Simulation summary

Compound; Case; Method; Remark; Result
Si(111) with every top Si atom bearing a single H; etch step (*Si)GeH3 + HF(g) → *SiH + GeH3F(g) (HF breaking the last Ge-Si back bond), 1.15 nm² slab cell; HSE06-D3(BJ)//r2SCAN+rVV10; not checked against measurements; "adsorption energy before reaction (negative if bound) -0.15 eV; reaction energy (from the separated reactants to the separated products) 0.21 eV; reaction energy (from the separated reactants to the adsorbed products, before desorption) 0.02 eV; desorption energy of the gaseous product 0.19 eV"
α-cristobalite SiO2(101) surface with 4.9 single silanol groups/nm²; "reaction O-SiHMe2* + H → O-SiHMe(CH2)* + H2 (hydrogen abstraction by a radical; following O-H* + SiH2Me2 → O-SiHMe2* + H2; the grafted Si is bonded to one O of the surface), A_cell = 1.63 nm²"; rev-vdW-DF2//r2SCAN+rVV10; "not checked against measurements; no other adsorption site was searched"; adsorption energy before reaction (negative if bound) -0.08 eV